DFT results

| Crystal | System | Method | Remark | Gallium-71 quadrupolar coupling C_Q [MHz] |
|---|---|---|---|---|
| amorphous InGaZnO4 | Ga atom (bonded to 4 O; 3.43 Å from the defect) at interstitial H (charge -1; as a hydroxyl; nearest metals Zn at 2.2 Å, Zn at 2.4 Å, In at 2.8 Å, Ga at 2.9 Å and Zn at 3.1 Å) | HSE06 on r2SCAN geometries | such values missed their lab check; a learned potential made the glass; metals trap two of the electrons, and in HSE06 such forms are almost never as stable as charge +1; includes a lasting rearrangement of the glass | -14.3 |